{"compound": "ScIrGa2", "space_group": "No. 63", "method": "r2SCAN", "scandium electric field gradient (Vzz) [×10²¹ V/m²]": -4.37, "EFG asymmetry parameter η at the Sc site": 0.74, "Sc quadrupolar coupling constant CQ (absolute value) [MHz]": 23.2, "highest nuclear quadrupole resonance frequency of scandium [MHz]": 4.69, "gallium electric field gradient (Vzz) [×10²¹ V/m²]": 4.98, "EFG asymmetry parameter η at the Ga site": 0.09}
{"compound": "C26H20Mn2N4O12P2", "space_group": "P-1", "method": "r2SCAN+rVV10", "manganese electric field gradient (Vzz) [×10²¹ V/m²]": 1.74, "EFG asymmetry parameter η at the Mn site": 0.50, "Mn quadrupolar coupling constant CQ (absolute value) [MHz]": 13.9, "highest nuclear quadrupole resonance frequency of manganese [MHz]": 3.98, "phosphorus electric field gradient (Vzz) [×10²¹ V/m²]": -3.48, "EFG asymmetry parameter η at the P site": 0.70}
{"compound": "C6H12N2S2", "space_group": "No. 14", "method": "r2SCAN+rVV10", "nitrogen electric field gradient (Vzz) [×10²¹ V/m²]": -9.37, "EFG asymmetry parameter η at the N site": 0.33, "N quadrupolar coupling constant CQ (absolute value) [MHz]": 4.63, "highest nuclear quadrupole resonance frequency of nitrogen [MHz]": 3.85, "sulfur electric field gradient (Vzz) [×10²¹ V/m²]": -25.0, "EFG asymmetry parameter η at the S site": 0.63}
{"compound": "Ag2BeSnS4", "space_group": "No. 121", "method": "r2SCAN", "silver electric field gradient (Vzz) [×10²¹ V/m²]": -7.57, "EFG asymmetry parameter η at the Ag site": 0.00, "beryllium electric field gradient (Vzz) [×10²¹ V/m²]": 0.008, "EFG asymmetry parameter η at the Be site": 0.00, "Be quadrupolar coupling constant CQ (absolute value) [MHz]": 0.011, "highest nuclear quadrupole resonance frequency of beryllium [MHz]": 0.005}
{"compound": "Ti5NbAl2", "space_group": "I4/mmm", "method": "r2SCAN", "niobium electric field gradient (Vzz) [×10²¹ V/m²]": 5.45, "EFG asymmetry parameter η at the Nb site": 0.00, "Nb quadrupolar coupling constant CQ (absolute value) [MHz]": 42.2, "highest nuclear quadrupole resonance frequency of niobium [MHz]": 7.03, "aluminum electric field gradient (Vzz) [×10²¹ V/m²]": -1.60, "EFG asymmetry parameter η at the Al site": 0.00}
{"compound": "ZrCuGa5", "space_group": "P4/mmm", "method": "r2SCAN", "zirconium electric field gradient (Vzz) [×10²¹ V/m²]": -3.10, "EFG asymmetry parameter η at the Zr site": 0.00, "Zr quadrupolar coupling constant CQ (absolute value) [MHz]": 13.2, "highest nuclear quadrupole resonance frequency of zirconium [MHz]": 3.96, "copper electric field gradient (Vzz) [×10²¹ V/m²]": 1.42, "EFG asymmetry parameter η at the Cu site": 0.00}
{"compound": "NaRhGeO4", "space_group": "No. 74", "method": "r2SCAN", "germanium electric field gradient (Vzz) [×10²¹ V/m²]": -6.94, "EFG asymmetry parameter η at the Ge site": 0.45, "Ge quadrupolar coupling constant CQ (absolute value) [MHz]": 32.9, "highest nuclear quadrupole resonance frequency of germanium [MHz]": 5.39}
{"compound": "La2Rh5InB2", "space_group": "No. 127", "method": "r2SCAN", "lanthanum electric field gradient (Vzz) [×10²¹ V/m²]": 29.0, "EFG asymmetry parameter η at the La site": 0.20, "La quadrupolar coupling constant CQ (absolute value) [MHz]": 144, "highest nuclear quadrupole resonance frequency of lanthanum [MHz]": 30.8, "indium electric field gradient (Vzz) [×10²¹ V/m²]": 10.7, "EFG asymmetry parameter η at the In site": 0.00}
{"compound": "tetragonal yttrium disilicide", "method": "r2SCAN", "yttrium electric field gradient (Vzz) [×10²¹ V/m²]": 2.55, "EFG asymmetry parameter η at the Y site": 0.00, "silicon electric field gradient (Vzz) [×10²¹ V/m²]": -2.28, "EFG asymmetry parameter η at the Si site": 0.29}
{"compound": "Rb3RuOF5", "space_group": "No. 107", "method": "r2SCAN", "ruthenium electric field gradient (Vzz) [×10²¹ V/m²]": 6.44, "EFG asymmetry parameter η at the Ru site": 0.00, "Ru quadrupolar coupling constant CQ (absolute value) [MHz]": 71.6, "highest nuclear quadrupole resonance frequency of ruthenium [MHz]": 21.5, "oxygen electric field gradient (Vzz) [×10²¹ V/m²]": 4.18, "EFG asymmetry parameter η at the O site": 0.00}
{"compound": "KSrSmBr6", "space_group": "No. 163", "method": "r2SCAN+rVV10", "potassium electric field gradient (Vzz) [×10²¹ V/m²]": 0.35, "EFG asymmetry parameter η at the K site": 0.00, "K quadrupolar coupling constant CQ (absolute value) [MHz]": 0.512, "highest nuclear quadrupole resonance frequency of potassium [MHz]": 0.256, "strontium electric field gradient (Vzz) [×10²¹ V/m²]": 1.40, "EFG asymmetry parameter η at the Sr site": 0.00}
{"compound": "Mg2Pd6Ag", "space_group": "P42/mnm", "method": "r2SCAN", "magnesium electric field gradient (Vzz) [×10²¹ V/m²]": -0.27, "EFG asymmetry parameter η at the Mg site": 0.70, "Mg quadrupolar coupling constant CQ (absolute value) [MHz]": 1.28, "highest nuclear quadrupole resonance frequency of magnesium [MHz]": 0.357, "silver electric field gradient (Vzz) [×10²¹ V/m²]": -5.04, "EFG asymmetry parameter η at the Ag site": 0.14}
{"compound": "K3NaMg2Cl8", "space_group": "No. 164", "method": "r2SCAN+rVV10", "sodium electric field gradient (Vzz) [×10²¹ V/m²]": -0.34, "EFG asymmetry parameter η at the Na site": 0.00, "Na quadrupolar coupling constant CQ (absolute value) [MHz]": 0.846, "highest nuclear quadrupole resonance frequency of sodium [MHz]": 0.423, "magnesium electric field gradient (Vzz) [×10²¹ V/m²]": -1.27, "EFG asymmetry parameter η at the Mg site": 0.00}
{"compound": "CsNaMnCl6", "space_group": "P312", "method": "r2SCAN+U+rVV10", "cesium electric field gradient (Vzz) [×10²¹ V/m²]": -6.08, "EFG asymmetry parameter η at the Cs site": 0.00, "Cs quadrupolar coupling constant CQ (absolute value) [MHz]": 0.504, "highest nuclear quadrupole resonance frequency of cesium [MHz]": 0.108, "sodium electric field gradient (Vzz) [×10²¹ V/m²]": 0.52, "EFG asymmetry parameter η at the Na site": 0.00}
{"compound": "rhombohedral gallium fluoride", "method": "r2SCAN", "gallium electric field gradient (Vzz) [×10²¹ V/m²]": -0.45, "EFG asymmetry parameter η at the Ga site": 0.00, "Ga quadrupolar coupling constant CQ (absolute value) [MHz]": 1.84, "highest nuclear quadrupole resonance frequency of gallium [MHz]": 0.921, "fluorine electric field gradient (Vzz) [×10²¹ V/m²]": 14.6, "EFG asymmetry parameter η at the F site": 0.24}
{"compound": "KLi2AcBi2", "space_group": "No. 164", "method": "r2SCAN+rVV10", "potassium electric field gradient (Vzz) [×10²¹ V/m²]": -0.85, "EFG asymmetry parameter η at the K site": 0.00, "K quadrupolar coupling constant CQ (absolute value) [MHz]": 1.24, "highest nuclear quadrupole resonance frequency of potassium [MHz]": 0.619, "lithium electric field gradient (Vzz) [×10²¹ V/m²]": 0.20, "EFG asymmetry parameter η at the Li site": 0.00}
{"compound": "Fe2Rh9Pd", "space_group": "No. 123", "method": "r2SCAN", "iron electric field gradient (Vzz) [×10²¹ V/m²]": -0.64, "EFG asymmetry parameter η at the Fe site": 0.00, "palladium electric field gradient (Vzz) [×10²¹ V/m²]": -1.80, "EFG asymmetry parameter η at the Pd site": 0.00, "Pd quadrupolar coupling constant CQ (absolute value) [MHz]": 28.8, "highest nuclear quadrupole resonance frequency of palladium [MHz]": 8.63}
{"compound": "CaRhSn", "space_group": "No. 189", "method": "r2SCAN", "calcium electric field gradient (Vzz) [×10²¹ V/m²]": -1.13, "EFG asymmetry parameter η at the Ca site": 0.51, "Ca quadrupolar coupling constant CQ (absolute value) [MHz]": 1.12, "highest nuclear quadrupole resonance frequency of calcium [MHz]": 0.233, "tin electric field gradient (Vzz) [×10²¹ V/m²]": -8.23, "EFG asymmetry parameter η at the Sn site": 0.02}
{"compound": "Sr5Mg2In", "space_group": "No. 55", "method": "r2SCAN", "magnesium electric field gradient (Vzz) [×10²¹ V/m²]": 0.30, "EFG asymmetry parameter η at the Mg site": 0.08, "Mg quadrupolar coupling constant CQ (absolute value) [MHz]": 1.46, "highest nuclear quadrupole resonance frequency of magnesium [MHz]": 0.438, "indium electric field gradient (Vzz) [×10²¹ V/m²]": 7.07, "EFG asymmetry parameter η at the In site": 0.28}
{"compound": "FeVF6", "space_group": "R-3", "method": "r2SCAN+U", "iron electric field gradient (Vzz) [×10²¹ V/m²]": -0.71, "EFG asymmetry parameter η at the Fe site": 0.01, "vanadium electric field gradient (Vzz) [×10²¹ V/m²]": 7.95, "EFG asymmetry parameter η at the V site": 0.00, "V quadrupolar coupling constant CQ (absolute value) [MHz]": 9.99, "highest nuclear quadrupole resonance frequency of vanadium [MHz]": 2.14}
{"compound": "RbUSbO6", "space_group": "No. 74", "method": "r2SCAN", "rubidium electric field gradient (Vzz) [×10²¹ V/m²]": -1.62, "EFG asymmetry parameter η at the Rb site": 0.23, "Rb quadrupolar coupling constant CQ (absolute value) [MHz]": 5.21, "highest nuclear quadrupole resonance frequency of rubidium [MHz]": 2.63, "uranium electric field gradient (Vzz) [×10²¹ V/m²]": -16.6, "EFG asymmetry parameter η at the U site": 0.76}
{"compound": "Rb2Al2P2O", "space_group": "C2/m", "method": "r2SCAN", "rubidium electric field gradient (Vzz) [×10²¹ V/m²]": 2.33, "EFG asymmetry parameter η at the Rb site": 0.76, "Rb quadrupolar coupling constant CQ (absolute value) [MHz]": 7.52, "highest nuclear quadrupole resonance frequency of rubidium [MHz]": 4.11, "aluminum electric field gradient (Vzz) [×10²¹ V/m²]": -1.37, "EFG asymmetry parameter η at the Al site": 0.51}
{"compound": "Fr2MgSe2", "space_group": "No. 72", "method": "r2SCAN+rVV10", "francium electric field gradient (Vzz) [×10²¹ V/m²]": -10.3, "EFG asymmetry parameter η at the Fr site": 0.39, "magnesium electric field gradient (Vzz) [×10²¹ V/m²]": -0.71, "EFG asymmetry parameter η at the Mg site": 0.11, "Mg quadrupolar coupling constant CQ (absolute value) [MHz]": 3.42, "highest nuclear quadrupole resonance frequency of magnesium [MHz]": 1.02}
{"compound": "La4As2Cl3", "space_group": "No. 164", "method": "r2SCAN+rVV10", "arsenic electric field gradient (Vzz) [×10²¹ V/m²]": 1.54, "EFG asymmetry parameter η at the As site": 0.00, "As quadrupolar coupling constant CQ (absolute value) [MHz]": 11.6, "highest nuclear quadrupole resonance frequency of arsenic [MHz]": 5.80}